First-principles data

r2SCAN meta-GGA gives ZrCrP in I4/mmm a colour CIELAB (L*) of 78, a colour CIELAB (a*) of 0.00, a colour CIELAB (b*) of 4 and a colour CIELAB (C*) of 4.

GW (G₀W₀@r2SCAN) predicts that BiScSe3 in P21/m has a calculated band gap of 1.82 eV.

r2SCAN+rVV10 predicts that MnHf3Se8 in R-3m has a bulk modulus of 33 GPa.

r2SCAN meta-GGA gives Sc2Mo2Ge2C in C2/m an interband ε2 (3 eV) of 17 and an interband ε2 (5 eV) of 11.

r2SCAN meta-GGA gives NbMoAl6 in P4/mmm a quadrupole coupling size (Mo) of 4.32 MHz and a highest NQR line (Mo) of 1.18 MHz.

r2SCAN meta-GGA predicts that Ba2Fe2Ge2N in C2/m has a field gradient Vzz (Ge) of 5.70 ×10²¹ V/m², a field gradient's asymmetry (Ge) of 0.61, a quadrupole coupling size (Ge) of 27.0 MHz, a highest NQR line (Ge) of 4.36 MHz, a field gradient Vzz (N) of -1.75 ×10²¹ V/m² and a field gradient's asymmetry (N) of 0.22.

r2SCAN+rVV10 gives Cs2Cr2USe6 in C2/m a band centre from the valence band top (filled shells, U 5f) of -0.63 eV, an electrons per atom (filled shells, Se 4p) of 4.7 and a band centre from the valence band top (filled shells, Se 4p) of -2.71 eV.

r2SCAN meta-GGA gives EuPd2Ge in Pnma a mean Bader basin volume (Eu) of 18.8 Å³, a mean Bader basin volume (Pd) of 20.6 Å³ and a mean Bader basin volume (Ge) of 17.1 Å³.